At the r2SCAN level, Rb2ReF7 (C2/c) shows a principal component of the electric field gradient at the rubidium site of 5.02 ×10²¹ V/m², a rubidium electric field gradient (EFG) asymmetry parameter of 0.60, a magnitude of CQ(Rb) of 16.2 MHz, a highest NQR transition frequency for Rb of 8.59 MHz, a principal component of the electric field gradient at the rhenium site of -22.8 ×10²¹ V/m² and a rhenium electric field gradient (EFG) asymmetry parameter of 0.30. At the r2SCAN level, FePd2Zn (P4/mmm) shows a real part of the relative permittivity at 633 nm of -4.2 and an absorptive part ε2 of the complex permittivity for 633 nm light of 17.